With r²SCAN with HSE06 band edges, we obtain for a F_S center in IrSiS (P2_1/c, #14) (at the allowed chemical potentials that minimize its formation energy) (remark: further charges may be stable) a formation energy (charge +1, Fermi level at VBM) of 1.39 eV, a formation energy (charge 0, Fermi level at VBM) of 2.77 eV and a formation energy (charge -1, Fermi level at VBM) of 4.38 eV.
With r²SCAN+rVV10 with HSE06 band edges, we obtain for an O_Se center in 3R-gallium selenide (lattice site 3a (0 0 0.29), growth environment most favourable for its incorporation) a formation energy (charge 0, Fermi level at VBM) of 0.92 eV, a formation energy (charge -1, Fermi level at VBM) of 3.08 eV and a formation energy (charge -2, Fermi level at VBM) of 4.82 eV.
Calculations on a F_O center in AlLu3O6 (Cmc2_1, #36) (8b position, fractional coordinates 0.16, 0.02, 0.27, optimal growth conditions for forming the defect) with r²SCAN with HSE06 band edges (remark: further charges may be stable) yield a formation energy (charge +1, Fermi level at VBM) of -3.73 eV and a formation energy (charge -1, Fermi level at VBM) of 7.21 eV.
With r²SCAN+rVV10 with HSE06 band edges, we obtain for Li on Hg's site in MgHgCd2S4 (I-42m) (in the growth that favours it most) (remark: further charges may be stable) a formation energy (charge +1, Fermi level at VBM) of 1.30 eV, a formation energy (charge 0, Fermi level at VBM) of 1.20 eV and a formation energy (charge -1, Fermi level at VBM) of 1.50 eV.
With r²SCAN+rVV10 with HSE06 band edges, we obtain for Sn on Bi's site in Rb3Ac2BiS6 (C2/m) (in the growth that favours it most) a formation energy (charge +1, Fermi level at VBM) of -0.72 eV, a formation energy (charge 0, Fermi level at VBM) of 0.77 eV and a formation energy (charge -1, Fermi level at VBM) of 2.39 eV.
Calculations on a C_N center in Hf2N2S (Immm, #71) (at the allowed chemical potentials that minimize its formation energy) with r²SCAN with HSE06 band edges yield a formation energy (charge +3, Fermi level at VBM) of 0.28 eV, a formation energy (charge +2, Fermi level at VBM) of 1.12 eV, a formation energy (charge +1, Fermi level at VBM) of 2.19 eV and a formation energy (charge -1, Fermi level at VBM) of 3.02 eV.
Calculations on Te on Se's site in Ga2TeSe2 (I41md) (in the growth that favours it most) with r²SCAN+rVV10 with HSE06 band edges yield a formation energy (charge +2, Fermi level at VBM) of 0.89 eV, a formation energy (charge +1, Fermi level at VBM) of 0.34 eV, a formation energy (charge 0, Fermi level at VBM) of 0.14 eV, a formation energy (charge -1, Fermi level at VBM) of 2.75 eV and a formation energy (charge -2, Fermi level at VBM) of 4.74 eV.
Calculations on a v_Te center in 3R-molybdenum ditelluride (lattice site 3a (0 0 0.25), growth environment most favourable for its incorporation) with r²SCAN+rVV10 with HSE06 band edges (remark: further charges may be stable) yield a formation energy (charge +2, Fermi level at VBM) of 2.95 eV, a formation energy (charge +1, Fermi level at VBM) of 2.58 eV, a formation energy (charge 0, Fermi level at VBM) of 2.40 eV, a formation energy (charge -1, Fermi level at VBM) of 3.22 eV, a formation energy (charge -2, Fermi level at VBM) of 4.50 eV and a formation energy (charge -3, Fermi level at VBM) of 6.10 eV.
With r²SCAN with HSE06 band edges, we obtain for a v_Ge center in cubic antiperovskite Ca3GeO (Pm-3m, #221) (at the allowed chemical potentials that minimize its formation energy) (remark: further charges may be stable) a formation energy (charge +3, Fermi level at VBM) of 1.68 eV, a formation energy (charge +2, Fermi level at VBM) of 1.05 eV, a formation energy (charge +1, Fermi level at VBM) of 1.53 eV and a formation energy (charge 0, Fermi level at VBM) of 2.01 eV.
With r²SCAN with HSE06 band edges, we obtain for a v_O center in ZnCdMg2O4 (I-42m, #121) (at the allowed chemical potentials that minimize its formation energy) (remark: further charges may be stable) a formation energy (charge +2, Fermi level at VBM) of -1.45 eV, a formation energy (charge +1, Fermi level at VBM) of 0.09 eV and a formation energy (charge 0, Fermi level at VBM) of 1.83 eV.
With r²SCAN with HSE06 band edges, we obtain for a v_S center in keutschite (Cu2AgAsS4) (at the allowed chemical potentials that minimize its formation energy) (remark: further charges may be stable) a formation energy (charge 0, Fermi level at VBM) of 0.76 eV.
Calculations on a Cl_O center in AlY3O6 (Cmc2_1, #36) (lattice site 4a (0 0.45 0.71), growth environment most favourable for its incorporation) with r²SCAN with HSE06 band edges yield a formation energy (charge +1, Fermi level at VBM) of -2.01 eV, a formation energy (charge 0, Fermi level at VBM) of 3.10 eV and a formation energy (charge -1, Fermi level at VBM) of 8.34 eV.